Simulation summary

According to DFT (LDA), tetragonal Ca2RuNbO6 [I4/m, no. 87] has a density of electronic states g(E) within roughly 0.2 eV on either side of the Fermi level of 0.403 states/eV per atom, a spin polarization ratio near the Fermi energy of -76.12 % and a highest spin moment of any atom of 0.766 Bohr magnetons.

According to DFT-PBE, TaWS2Se2 [P3m1] (+3% biaxial strain in the (0001) plane, other dimensions held) has a density of electronic states g(E) within roughly 0.2 eV on either side of the Fermi level of 0.433 states/eV per atom.

At the DFT-PBE level, tetragonal Sr2MnCoO6 [P4/mmm, no. 123] ((110) in-plane biaxial strain of -1%) shows a density of electronic states g(E) within roughly 0.2 eV on either side of the Fermi level of 0.588 states/eV per atom, a spin polarization ratio near the Fermi energy of 6.05 %, a highest spin moment of any atom of 2.311 Bohr magnetons, a strain energy of 2.120 meV per atom and an average in-plane normal stress (+ tensile, − compressive) of -3.128 GPa.

According to DFT-r2SCAN, TiPdSi2 [P4/mmm] (on the lattice of TiNiSi2) has a density of electronic states g(E) within roughly 0.2 eV on either side of the Fermi level of 0.441 states/eV per atom and an average band velocity magnitude at EF of 4.618 10⁵ m/s.

At the DFT-PBE level, trigonal BaSi2 [P-3m1] (-1.5% biaxial strain in the (0001) plane) shows a density of electronic states g(E) within roughly 0.2 eV on either side of the Fermi level of 0.308 states/eV per atom, an average band velocity magnitude at EF of 5.541 10⁵ m/s, a strain energy of 4.689 meV per atom and an average in-plane normal stress (+ tensile, − compressive) of -2.009 GPa.

According to SCAN, trigonal Sn2CGe [P3m1, no. 156] (remark: doubtful) has a density of electronic states g(E) within roughly 0.2 eV on either side of the Fermi level of 0.113 states/eV per atom.

At the GFN1-xTB (tight binding) level, rhombohedral Ge4Si3C3 [R3m, no. 160] (at p = 1.5 GPa) shows a density of electronic states g(E) within roughly 0.2 eV on either side of the Fermi level of 0.399 states/eV per atom.

At the DFT-r2SCAN level, PdMnTe2Se2 [P2/m] shows a density of electronic states g(E) within roughly 0.2 eV on either side of the Fermi level of 0.479 states/eV per atom, a spin polarization ratio near the Fermi energy of 9.76 % and a highest spin moment of any atom of 3.318 Bohr magnetons.

At the revPBE level, a sheet of HfSnTe4 (remark: doubtful) shows a density of electronic states g(E) within roughly 0.2 eV on either side of the Fermi level of 0.277 states/eV per atom.

According to revPBE, MnPtNi6 [Pmm2] (on the lattice of MnCoNi6) has a density of electronic states g(E) within roughly 0.2 eV on either side of the Fermi level of 1.318 states/eV per atom, a spin polarization ratio near the Fermi energy of -47.09 % and a highest spin moment of any atom of 3.117 Bohr magnetons.

At the r2SCAN+rVV10 level, trigonal Ge2SbGaTe5 [P3m1, no. 156] shows a density of electronic states g(E) within roughly 0.2 eV on either side of the Fermi level of 0.252 states/eV per atom.

According to optB88-vdW, hexagonal Cs3NbAl2B3 [P-62m, no. 189] (at the lattice parameters of Cs3NbAl2C3) has a density of electronic states g(E) within roughly 0.2 eV on either side of the Fermi level of 0.938 states/eV per atom.

According to DFT (LDA), TaNi3 [Pmmn] has a density of electronic states g(E) within roughly 0.2 eV on either side of the Fermi level of 0.608 states/eV per atom.

According to DFT-PBE, monoclinic AgInBi2 [C2/m, no. 12] (at the lattice parameters of AgInSn2) has a density of electronic states g(E) within roughly 0.2 eV on either side of the Fermi level of 0.468 states/eV per atom and an average band velocity magnitude at EF of 9.520 10⁵ m/s.

According to DFT (LDA), monoclinic IrNi3Ge2Si2 [Pm, no. 6] has a density of electronic states g(E) within roughly 0.2 eV on either side of the Fermi level of 0.270 states/eV per atom.

At the DFT (LDA) level, trigonal TiNb2N3 [P-3m1, no. 164] shows a density of electronic states g(E) within roughly 0.2 eV on either side of the Fermi level of 0.436 states/eV per atom.

According to DFT-PBEsol, hexagonal NiFe9 [P-6m2, no. 187] has a density of electronic states g(E) within roughly 0.2 eV on either side of the Fermi level of 1.275 states/eV per atom, a spin polarization ratio near the Fermi energy of -1.16 % and a highest spin moment of any atom of 0.964 Bohr magnetons. In the lab, Fe0.9Ni0.1 (alloy, Im-3m) shows an ordered moment of 2.41 μB (polycrystal, for Fe, 298 K, disordered, neutron scattering).

According to DFT-PBEsol, MnCo6Pt [P4/mmm] (+1.5% biaxial strain in the (100) plane, other dimensions held) (remark: doubtful: the average over energy may be far from the value at the Fermi level itself, and can even change the other way) has a density of electronic states g(E) within roughly 0.2 eV on either side of the Fermi level of 1.603 states/eV per atom and a spin polarization ratio near the Fermi energy of -21.42 %.

At the DFT-PBE level, Zn2BiBr [R-3m] (at 2 GPa) shows a density of electronic states g(E) within roughly 0.2 eV on either side of the Fermi level of 0.335 states/eV per atom and an average band velocity magnitude at EF of 7.831 10⁵ m/s.

According to LAK, tetragonal ordered Sn0.5Ge0.5 [I-4m2, no. 119] ((001) in-plane biaxial strain of +2.4%) has a density of electronic states g(E) within roughly 0.2 eV on either side of the Fermi level of 0.055 states/eV per atom.

At the DFT-PBE level, orthorhombic CdIn [Pmmn, no. 59] ((001) in-plane biaxial strain of -1.5%) shows a density of electronic states g(E) within roughly 0.2 eV on either side of the Fermi level of 0.406 states/eV per atom.

At the DFT-PBEsol level, trigonal TaNbCN [P3m1, no. 156] ((10-10) in-plane biaxial strain of -3.6%) shows a density of electronic states g(E) within roughly 0.2 eV on either side of the Fermi level of 0.564 states/eV per atom, an average band velocity magnitude at EF of 4.231 10⁵ m/s, a strain energy of 21.12 meV per atom and an average in-plane normal stress (+ tensile, − compressive) of -6.415 GPa.

At the DFT (LDA) level, monoclinic NiCu2Al [P2/m, no. 10] ((001) in-plane biaxial strain of -1%) shows a density of electronic states g(E) within roughly 0.2 eV on either side of the Fermi level of 0.439 states/eV per atom and an average band velocity magnitude at EF of 5.510 10⁵ m/s.

At the revTPSS level, orthorhombic ordered In0.5Al0.5P0.5Sb0.5 [Pmm2, no. 25] shows a density of electronic states g(E) within roughly 0.2 eV on either side of the Fermi level of 0.362 states/eV per atom and an average band velocity magnitude at EF of 9.483 10⁵ m/s.